formula; symmetry; theory; remark; result
NpAgNa2O6; C2/m, No. 12; DFT (r2SCAN); Its Ag is formally divalent, but has no moment here. Opposed spins weren't tried, and may lie lower and have a far wider gap, so this state and its values may be false; "electron effective mass along b 0.94 mₑ; me*[001] 1.1 mₑ; electron effective mass perpendicular to the bc plane 28 mₑ"
V3CaO7; Pnma, No. 62; hybrid DFT (HSE06); -; max abs(m) in V atomic spheres 0.71 μ_B
SnBaS3; Pnma, No. 62; hybrid DFT (HSE06); -; "computed minimum direct energy gap 1.94 eV; computed band gap including spin-orbit coupling 1.68 eV; computed direct band gap with SOC 1.91 eV"
AlZn8; I4/mmm, No. 139; DFT (r2SCAN); -; "number of electrons in occupied 3d states per Zn atom 10; mean energy of the filled zinc 3d states measured from the Fermi level -7.91 eV; number of electrons in occupied 3p states per Al atom 3.4; mean energy of the filled aluminum 3p states measured from the Fermi level -4.31 eV"
Pt2YSr; P4/mmm, No. 123; DFT (r2SCAN); -; "average QTAIM atomic volume of Sr 18.3 Å³; average QTAIM atomic volume of Y 14.1 Å³; average QTAIM atomic volume of Pt 29.6 Å³"
BaZnInSn2; I-4m2; DFT (r2SCAN); -; "modulus of rigidity 12.7 GPa; Young's modulus (Y) 34.7 GPa; Poisson ratio 0.36; volumetric mass density 6.33 g/cm^3; inverse volume compressibility 42.8 GPa; universal anisotropy 3.9"
AlZr2Sc; P4/mmm, No. 123; DFT (r2SCAN); -; "elastic stiffness C11 137 GPa; elastic stiffness C12 71.4 GPa; elastic stiffness C13 63.3 GPa; elastic stiffness C33 132 GPa; elastic stiffness C44 65.1 GPa; elastic stiffness C66 48.9 GPa"
Y8P3Se4S; R-3m; DFT (r2SCAN); -; "interband contribution to ε2 at 3 eV 3.8; interband contribution to ε2 at 5 eV 7.6"
AgBiGeTe3; Imm2; r²SCAN+rVV10; -; electronic density of states at the Fermi level N(EF) 0.033 per eV per atom
Y2Zn5Ga3; P-4m2; DFT (r2SCAN); -; "number of electrons in occupied 4p states per Ga atom 2.7; mean energy of the filled gallium 4p states measured from the Fermi level -3.49 eV"
VCrSe3; P2_1/m, No. 11; DFT (r2SCAN); -; electron band mass 1.80 mₑ
SnBi6Te10; R-3m, No. 166; r²SCAN+rVV10; -; "electron density-of-states effective mass 0.25 mₑ; effective density of states for electrons at T = 300 K 3.1e+18 cm^-3; spacing of the two lowest CBs 0.07 eV; hole effective mass 0.52 mₑ; DOS effective mass m*_DOS (holes) 0.51 mₑ; effective density of states in the valence band at 300 K 9.1e+18 cm^-3"
NpAl4; Imma; DFT (r2SCAN); -; formation enthalpy -0.32 eV atom⁻¹
AuRhNiSc; Pmmm, No. 47; DFT (r2SCAN); -; "number of electrons in occupied 3d states per Sc atom 1.9; mean energy of the filled scandium 3d states measured from the Fermi level -2.60 eV; number of electrons in occupied 3d states per Ni atom 8.8; mean energy of the filled nickel 3d states measured from the Fermi level -1.50 eV; number of electrons in occupied 4d states per Rh atom 8.5; mean energy of the filled rhodium 4d states measured from the Fermi level -2.19 eV"
YSc5Zn4; P4/mmm; DFT (r2SCAN); -; "modulus of rigidity 43.2 GPa; Young's modulus (Y) 107 GPa; Poisson ratio 0.24; volumetric mass density 4.63 g/cm^3; inverse volume compressibility 68.8 GPa; universal anisotropy 0.65"
Zr2Ni2In; Cmmm; DFT (r2SCAN); -; "unscreened intraband plasma energy 4.35 eV; minimum unscreened ħω_p over polarizations 2.98 eV; energy of the lowest plasmon mode 14.32 eV; solar absorptivity of the opaque material 43 %; T_lum (film thickness 10 nm) 22 %; hyperbolic window width 0.00 eV"
AuAsAt; P-1, No. 2; r²SCAN+rVV10; -; formation enthalpy 0.00 eV atom⁻¹
Cu2Ni5Nb; I4/mmm, No. 139; DFT (r2SCAN); -; "real part of the dielectric function at 633 nm -7.9; ε2 at 633 nm 32"
Fe2NpSi2; I4/mmm, No. 139; DFT (r2SCAN); -; "reflectance at 450 nm 45 %; reflectance at 550 nm 46 %; reflectance at 633 nm 51 %; reflectance at 650 nm 52 %"
Fe5Hf2GeB2; P4/mbm, No. 127; DFT (r2SCAN); -; N(EF) including spin-orbit coupling 0.45 per eV per atom
Sr5SeS4; C2/m; r²SCAN+rVV10 shifted to the HSE06 gap; -; "absorption threshold for vertical transitions at α = 1 μm⁻¹ 3.82 eV; computed optical absorption onset relative to Eg 0.53 eV; absorption threshold for vertical transitions at α = 10 μm⁻¹ 3.99 eV; direct contribution to the absorption coefficient at 589 nm 0.00 per μm; photovoltaic efficiency limit of a 0.5 μm film from direct optical transitions 0.3 %"
ZnV4C2Sb; P-6m2, No. 187; DFT (r2SCAN); -; magnetic moment per atom 0.00 μB/atom
Mn3Zr3Ge2Si; P-62m, No. 189; DFT (r2SCAN); -; mean Mn spin magnetic moment including the spin polarization it induces 2.72 μ_B
MnZnAg2O4; P2/m, No. 10; r²SCAN+U; -; "number of electrons in occupied 4d states per Ag atom 9.7; centroid of the occupied Ag 4d PDOS (E_VBM = 0) -3.66 eV; number of electrons in occupied 3d states per Zn atom 9.9; centroid of the occupied Zn 3d PDOS (E_VBM = 0) -4.84 eV; number of electrons in occupied 3d states per Mn atom 4.8; centroid of the occupied Mn 3d PDOS (E_VBM = 0) -4.82 eV"